Measurements on unstrained AlP (zincblende, F-43m) find a smallest direct gap of 3.62 eV (300 K, excitonic gap, photoluminescence). Within GW (G0W0 from LDA), wurtzite AlP (+2.25% shear strain between [11-20] and [0001]) is found to have a calculated Eg^dir of 3.194 eV.

orthorhombic ordered In₀.₅Al₀.₅As₀.₅Sb₀.₅ (Pmm2) (+2.4% biaxial strain in the (001) plane) was studied in PW91 (remark: doubtful: the gap is so narrow that the bands may be crossed or inverted), where its calculated Eg^dir equals 0.080 eV.